Simulation summary

Compound; Space group; Theory; Remark; Total magnetic moment per atom [Bohr magnetons per atom]
BeF4Zn; P3_121, No. 152; r2SCAN meta-GGA; -; 0.00
GaS3Si; P1, No. 1; r2SCANh; -; 0.00
Hf6Ag2Hg4N3; C2/m; r2SCAN meta-GGA; -; 0.00
Au3O6Sc; R-3m, No. 166; HSE06 hybrid DFT; -; 0.00
ClF7Ge2Sn2; C2, No. 5; r2SCAN+rVV10; -; 0.00
O3TaTl; Pm-3m, No. 221; DFT (PBEsol); -; 0.00
CsFMg6N4Na2P6Th4; I4/mmm, No. 139; r2SCAN meta-GGA; -; 0.00
SmYGe2; Pmn21; DFT (PBEsol); 4f moments left out; 0.00